{"compound": "amorphous Si3N4 with 4.3 NH2 and 4.3 NH per nm²", "system": "MoO2Cl2 adsorbed on a full inhibitor layer of acetylacetone (enol) (bound by Hacac + NH2* → C5H7O2* + NH3; 3.4 per nm²), 1.16 nm² cell", "method": "r²SCAN+rVV10", "remark": "one patch of a glass that a learned potential made; the slab has a lower form", "shortest molybdenum–oxygen distance, from the molecule to an inhibitor [Å]": 2.17, "z(Mo, precursor) − z(top heavy atom, undisturbed layer) [Å]": 1.1, "total Bader charge of the adsorbed molecule [e]": -0.14}
{"compound": "a-SiO2 with an OH site density of 4.1 sites/nm²", "system": "MoF6 adsorbed on a full inhibitor layer of acetic acid (bound by AcOH + OH* → C2H3O2* + H2O; 3.4 per nm²), 1.45 nm² cell", "method": "r²SCAN+rVV10", "remark": "one patch of a glass that a learned potential made; the slab has a lower form", "shortest molybdenum–oxygen distance, from the molecule to an inhibitor [Å]": 2.27, "z(Mo, precursor) − z(top heavy atom, undisturbed layer) [Å]": -0.5, "total Bader charge of the adsorbed molecule [e]": -0.16}
{"compound": "amorphous Al2O3 with 7.2 OH per nm²", "system": "MoO2Cl2 adsorbed on a full inhibitor layer of HCOOH (bound by HCOOH + OH* → CHO2* + H2O; 4.5 per nm²), 1.11 nm² cell", "method": "r²SCAN+rVV10", "remark": "one patch of a glass that a learned potential made; the slab has a lower form", "shortest molybdenum–oxygen distance, from the molecule to an inhibitor [Å]": 2.24, "z(Mo, precursor) − z(top heavy atom, undisturbed layer) [Å]": 0.6, "total Bader charge of the adsorbed molecule [e]": -0.09}